BaPtO3 [Cmcm] by r²SCAN -> formation energy -1.64 eV per atom
CaLaCuSSe₂ [#63] by HSE06 -> calculated smallest direct gap 2.194 eV
Pt2NiAl3 [Ibam] by HSE06 -> density of states within about 0.4 eV of the Fermi level 0.337 states/eV per atom
RuIr₃ [#221] by WC (remark: doubtful) -> mean Fermi velocity 6.628 10⁵ m/s
ordered Rb₀.₅K₀.₅CO [#63], under uniaxial strain of -1.5% in the [010] direction by TASK -> electron effective mass 0.73 electron masses
Rb₄NiMn₂O₆ [#12] by r²SCAN -> largest spin moment on one atom 3.590 μB
TaCo₂ [#227], ε_biax = -0.75% in the (001) plane by HISS -> magnetic moment 0.93 μB per atom
HfPt₂SSe₅ [#156] by rev-vdW-DF2 -> formation energy -0.70 eV per atom
RuAl₅ [#123] by HSE06 -> calculated band gap 0.00 eV
ordered ZnS₀.₅Se₀.₅ [#8], +1% axial strain along [100] at fixed cross-section by r²SCAN -> hole mass (harmonic mean over directions) 0.427 m_e, energy relative to the unstrained cell 0.722 meV/atom, uniaxial stress, positive in tension 1.224 GPa
PbCd₂SeTe₂ [#156], pressurized to 2 GPa by HSE06 -> change in volume -4.978 %
wurtzite manganese sulfide, spiral magnetic structure, 90° turn angle by BLYP -> magnetic moment 0.00 μB per atom